First-principles data

formula	system	theory	remark	ΔE of the initial state vs. lone neutral DB, free H$_{2}$ and one hole at E$_{VBM}$(In$_{0.5}$Ga$_{0.5}$As) [eV]
Ga dangling bond (back-bonds to two As and one O) near Al$_{2}$O$_{3}$ on In$_{0.5}$Ga$_{0.5}$As(001) with a cation-terminated surface	0.5 Å into the In0.5Ga0.5As from interface 1, the upper cation-terminated (001) face of In0.5Ga0.5As against Al2O3, total charge +1, reaction: Ga-H + H in a bond of the channel → bare Ga + H2	HSE06	one path at one site in one model; the bonds that change differ from those named; the reactants have a lower arrangement; not checked against measurements	-0.49